First-principles data

| Compound | Symmetry | Method | Remark | Result |
|---|---|---|---|---|
| tetragonal CuBTe2 | I-42d, No. 122 | r2SCAN+rVV10 | with spin-orbit coupling | energy above competing phases 146 meV/atom |
| monoclinic Na3Li2Cu5O6F2 | P2_1/m, No. 11 | r2SCAN | - | energy above competing phases 48 meV/atom; cohesive energy 3.97 eV/atom; states at Fermi level 0.13 per eV per atom |
| Ag7Ga6Te13 | C2 | r2SCAN | - | energy above competing phases 16 meV/atom; states at Fermi level 0.27 per eV per atom |
| rhombohedral YAuO2 (yttrium gold oxide) | R-3m, No. 166 | HSE06 | with spin-orbit coupling | energy above competing phases 46 meV/atom |
| triclinic MgRu3Os3Al2Si7 | P-1, No. 2 | r2SCAN+rVV10 | - | energy above competing phases -1 meV/atom |
| orthorhombic Rb3Li2CuMg2ZnTeS5 | Imm2, No. 44 | r2SCAN+rVV10 | - | energy above competing phases 36 meV/atom |
| trigonal Li3In3Ga2Nb4O8 | P-3, No. 147 | r2SCAN | - | energy above competing phases 26 meV/atom |
| tetragonal MnVO4 (manganese vanadium oxide) | I4_1md, No. 109 | r2SCAN+U | - | energy above competing phases 33 meV/atom |